Simulation summary

DFT-HSE06 run on ordered In0.5Al0.5P (space group P-4m2), Ag substitutional on Al finished: distance from the Ag atom to its nearest neighbour, P (charge 0) = 2.44 Å, displacement of the Ag atom from the lattice site (charge 0) = 0.12 Å, distance from the Ag atom to its nearest neighbour, P (charge -1) = 2.48 Å, displacement of the Ag atom from the lattice site (charge -1) = 0.03 Å, distance from the Ag atom to its nearest neighbour, P (charge -2) = 2.49 Å, displacement of the Ag atom from the lattice site (charge -2) = 0.01 Å